Calculated properties

[GGA-PBEsol] CuHf in No. 221 (remark: without LO-TO splitting): highest Γ-point phonon frequency = 148 1/cm
[PBEsol+U] ReW₃O₁₂ in No. 229: lowest zone-centre optic mode frequency (negative when imaginary) = -61.00 1/cm
[AM05] Bi₂FeAlO₆ in No. 123: net magnetic moment μ = 0.17 Bohr magnetons per atom
[GGA-PBEsol] Mn₂Rh₃As in No. 164, constrained to the Mn₂Rh₃Sb lattice: average nearest-neighbor distance = 2.645 Å, mean As-site bond distance (CN = 8) = 2.655 Å
[r²SCAN] Fe8MnNi in P3m1: formation energy from the elements = 0.15 eV per atom
[MACE-MPA-0 (machine-learned potential)] Ti₂N₂O in No. 164: lowest zone-centre optic mode frequency (negative when imaginary) = -105.5 1/cm
[MEAM (force field)] CrCo₂Ni₉ in No. 123: C44 = 123.0 GPa, Voigt-Reuss-Hill Poisson ratio ν_VRH = 0.302, polycrystalline longitudinal sound velocity = 5.950 km/s, polycrystalline shear wave velocity = 3.171 km/s, Debye temperature ΘD from the average sound velocity = 473.7 K
[PBEsol+D3] SOI₂ in No. 11 (remark: doubtful): directionally averaged hole effective mass (harmonic mean) = 1.824 m₀
[HSE] LuSF in No. 166, sheared by +3.38% between the [0001] and [11-20] axes: computed Eg = 3.34 eV
[PET-OMat-S (machine-learned potential)] Cr₅Fe in No. 65: lowest zone-centre optic mode frequency (negative when imaginary) = 166.4 1/cm
[PBEsol+DMFT] WC-type NbN in P-6m2, +4.5% shear strain between [11-20] and [1-100]: max. long-lived d moment (PM state) = 0.000 Bohr magnetons, max. instantaneous d moment = 1.567 Bohr magnetons, m*/m_band = 1.069
[HSE] CdSnZn₂Te₄ in No. 82, (001) plane strained biaxially by +1.5%: length of lattice vector a = 6.678 Å, lattice constant c = 12.41 Å, D_calc = 5.234 g/cm^3, average nearest-neighbor distance = 2.752 Å, shortest Cd–neighbor distance in the first coordination shell = 2.883 Å, largest Cd–ligand distance in the first coordination shell = 2.883 Å
[vdW-DF2] Zr₈In₄GaSn₃ in No. 139 (remark: doubtful): near-Fermi-level density of states (DOS, window half-width ≈ 0.4 eV) = 0.621 states/eV per atom
[rVV10] NbW3Se5Te3 in P3m1, +1.5% uniaxial strain along [0001]: near-Fermi-level density of states (DOS, window half-width ≈ 0.4 eV) = 0.291 states/eV per atom, ΔE vs. the undeformed cell = 0.839 meV/atom, σ_uniaxial (tensile > 0) = 0.714 GPa
[r²SCAN] rhombohedral perovskite KNbO₃, (11-20) plane strained biaxially by -1.5%: conduction-band effective mass = 0.51 m₀
[PET-OMat-S (machine-learned potential)] Nb5W in Cmmm: formation energy from the elements = 0.00 eV per atom
[HSE06+D3] C7H6FN3O4S2 in P1, +2.4% biaxial strain in the (001) plane: computed Eg = 4.69 eV
[vdW-DF2] AuZnBi in No. 63: near-Fermi-level density of states (DOS, window half-width ≈ 0.2 eV) = 0.311 states/eV per atom
[DFT-LDA] ordered LiTa₀.₅Nb₀.₅O₃ in No. 146 (remark: doubtful: it includes the strain energy of another functional's geometry): formation energy from the elements = -2.98 eV per atom
[PET-OMAD-S (machine-learned potential)] HfTiAs in No. 189 (remark: without LO-TO splitting): highest Γ-point phonon frequency = 322 1/cm
[r²SCAN] TiPd in No. 129: formation energy from the elements = -0.54 eV per atom
[DD-r2SCANH] C₂H₉N₁₁O₈ in No. 15, P = 1 GPa: computed Eg = 6.19 eV
[PET-OMat-S (machine-learned potential)] NbWCoAl₆ in No. 3: formation energy from the elements = -0.17 eV per atom
[DFT-LDA] K₂TaBr₆ in No. 225: near-Fermi-level density of states (DOS, window half-width ≈ 0.2 eV) = 0.709 states/eV per atom
[rVV10] Si2HCl5 in P21/c (remark: without LO-TO splitting): highest Γ-point phonon frequency = 2207 1/cm
[GGA-PBEsol] VRuNiPt in Pmmm: near-Fermi-level density of states (DOS, window half-width ≈ 0.2 eV) = 0.953 states/eV per atom, Fermi-surface average of vF = 2.738 10⁵ m/s
[MS1] HfWN₂ in No. 174: near-Fermi-level density of states (DOS, window half-width ≈ 0.4 eV) = 0.161 states/eV per atom
[EV93] La₅Sn₂O₁₂ in No. 12: near-Fermi-level density of states (DOS, window half-width ≈ 0.4 eV) = 0.915 states/eV per atom
[r²SCAN] CrPd₈ in No. 139, ferromagnetically ordered (remark: doubtful: it includes the strain energy of another functional's geometry): formation energy from the elements = -0.07 eV per atom
[r2SCAN+D3(BJ)] C₁₂H₄F₄Cl₂O₂ in No. 2 (remark: doubtful): conduction-band effective mass = 2.54 m₀
[r²SCAN] ordered CuS₀.₅Te₀.₅ in No. 160, P = 4.5 GPa: change in cell volume = -5.513 %
[PET-MAD-S 1.6+D3(BJ) (machine-learned potential)] Au₈SF₆ in No. 148: C44 = 13.42 GPa, Voigt-Reuss-Hill Poisson ratio ν_VRH = 0.448, polycrystalline longitudinal sound velocity = 2.997 km/s, polycrystalline shear wave velocity = 0.923 km/s, Debye temperature ΘD from the average sound velocity = 123.8 K